First-principles data

## F-decorated Σ3 (112)[1-10] coherent twin boundary of bcc Mo, interstitial solute, N/A = 1.37 nm⁻²
LAK + Landauer transport results
remark: the same calculation in r2SCAN missed its lab check on pure metals' clean boundaries
specific resistance added to the clean boundary's: 0.159 fΩ m²
specific resistance: 0.826 fΩ m²
mean electron reflection probability: 48.8 %
Landauer conductance per area: 0.5904 ×10¹⁵ S/m²